the (31-1) Mn3Cu2O8 surface [No. 12] (terminated by O over MnO2, from the bulk band edges) was studied in r²SCAN+U, where its conduction band minimum below the vacuum level equals 5.82 eV. C_N in α-NaFeO2-type HfSrN2 was studied in r²SCAN with HSE06 band edges (remark: further charges may be stable), where its number of unpaired electrons in the +3 charge state equals 0.00, its number of unpaired electrons in the 0 charge state equals 1 and its number of unpaired electrons in the -1 charge state equals 0.00. Within r²SCAN with HSE06 band edges, V_In in AlInO3 [No. 194] is found to have a number of unpaired electrons in the -2 charge state of 1 and a number of unpaired electrons in the -3 charge state of 0.00. Within r²SCAN, the (010) Rh2RuSc3Ge3 surface [No. 38] (terminated by Sc over Ge) is found to have a vacuum work function of 3.86 eV. Within r²SCAN with HSE06 band edges, Cl_O in TeO2 [No. 43] (at the defect's most favorable μ limit) is found to have an E_form at the VBM (q = +1) of -0.70 eV, an E_form at the VBM (q = 0) of 2.14 eV and an E_form at the VBM (q = -1) of 5.13 eV. Within HSE06, Al_Be in ordered BeTe0.5S0.5 [No. 122] (remark: further charges may be stable) is found to have a (+1/-1) charge transition level above the VBM of 2.83 eV and a (+1/-1) charge transition level below the CBM of 0.16 eV. Ti-vacancy-assisted migration of Ti-site Hf in rutile TiO2 (4- charge state) was studied in r²SCAN (remark: this method missed its lab check), where its migration barrier along [0 0 1] equals 2.37 eV. Within HSE06, a nearest-neighbor N_O–Sb_Sn pair in cassiterite (SnO2) is found to have an E_b (energy released on pairing) for E_F at midgap of 0.09 eV, an E_b (energy released on pairing) for E_F at the CBM of 0.82 eV and an E_b (energy released on pairing) for neutral defects of 1.18 eV.